near-interface H interstitial in GeO2/Ge(111), 2.9 Å into Ge, measured from interface 1, 1 Ge bonds (q = +1), 1 Ge bonds (q = -1)
functional: HISS
remark: one site in one model; a metastable level in HSE06; its depth differs with its charge; the same calculation in HSE06 missed its lab check
+1/-1 trap level above the germanium valence band edge: 0.51 eV

a regular Ge-Si bond near the interface of SiO2 on Ge(001), 0.2 Å into the amorphous SiO2 from interface 2, at a site bonded to 2 Ge + 1 O + 1 Si
functional: HISS
remark: one site in one model; one charge is only metastable; a lower state of another sort isn't counted; includes a wider rearrangement of the stack; the defect moves or rebonds away from this site; the same calculation in HSE06 missed its lab check
+1/0 trap level above the germanium valence band edge: -0.11 eV

interstitial H near the interface of pseudomorphic Ge on Si(001), 4.1 Å into Si, measured from interface 1, 2 Si bonds (q = +1), 1 Si bonds (q = -1)
functional: TASK
remark: one site in one model; one charge is only metastable; the same calculation in HSE06 missed its lab check
0/-1 trap level above the germanium valence band edge: -0.33 eV